Calculated properties

1. ZrBa2S4 [I4/mmm], S diffusing interstitially, path: the easiest: r2SCAN+rVV10 on a learned potential's paths migration barrier 0.46 eV
2. CrLaOS2 [Pnma], V_O migration, ion charge: -2, path: the easiest: r2SCAN on a learned potential's paths migration barrier 1.25 eV
3. polar orthorhombic HfO2, Si diffusing interstitially, neutral: RPA+ on HSE06's orbitals (remark: this method missed its lab check) migration barrier (along [0 0 1]) 1.44 eV
4. zinc-blende ZnS, N diffusing interstitially, -1 charge state: RPA+ on HSE06's orbitals (remark: this method missed its lab check) migration barrier (in all three dimensions) 1.45 eV
5. bixbyite La2O3, V_O migration, ion charge: -2, path: the easiest: r2SCAN on a learned potential's paths migration barrier 0.76 eV
6. monoclinic ZrO2, V_O-mediated S_O diffusion, neutral: HSE06 (remark: In HSE06, in the smaller cell, the end of a hop relaxed to below the form that HSE06's barrier counts from, so that barrier may be too low by about 0.1 eV; this method missed its lab check) migration barrier (along [0 1 0]) 2.61 eV
7. In2ZnTe4 [I-4], Te diffusing interstitially, path: the easiest: r2SCAN+rVV10 on a learned potential's paths migration barrier 0.48 eV
8. diamond-cubic C, V_C-mediated B_C diffusion, -1 charge state, unpaired electrons: 2: r²SCAN (remark: this method missed its lab check) migration barrier (in all three dimensions) 4.28 eV